Compound  Symmetry  Functional  Remark  Result
orthorhombic ZnTi₃C  Cmcm  r2SCAN meta-GGA  -  permittivity at 633 nm (ε1) 0.01; permittivity at 633 nm (ε2) 15
tetragonal Rb₂Cs₃Cl₃F₂  I4/mmm  r2SCAN+rVV10  -  volume 35 Å³/atom
orthorhombic Al₂₂Mo₅  Fdd2  r2SCAN meta-GGA  -  volume 15 Å³/atom
rhombohedral InAu₃Pd₃  R3̄m  r2SCAN meta-GGA  -  resistivity times mean free path along worst axis 24.5 ×10⁻¹⁶ Ω m²
monoclinic Mn₂Nd₅O₁₂  C2/m  r2SCAN+U  4f levels left out  calculated whole band gap of the insulating spin 3.06 eV
monoclinic PbK₂SeS  P2₁/m  r2SCAN+rVV10  -  electrons per atom (filled shells, K 3p) 6.0; band centre from the valence band top (filled shells, K 3p) -13.70 eV; electrons per atom (filled shells, Pb 6s) 1.8; band centre from the valence band top (filled shells, Pb 6s) -7.47 eV; electrons per atom (filled shells, Pb 6p) 1.9; electrons per atom (filled shells, Se 4p) 4.9
orthorhombic PaCuRbSe₃  Cmcm  r2SCAN+rVV10 shifted to the HSE06 gap  -  calculated onset above band gap 0.10 eV; onset of direct absorption at 10 per μm 3.74 eV; direct absorption at 589 nm 0.00 per μm; efficiency of an ideal solar cell 0.5 μm thick by direct absorption 15.6 %
cubic TaFe₂Ge  Fm3̄m  r2SCAN meta-GGA  -  states at Fermi level with spin-orbit coupling 0.26 per eV per atom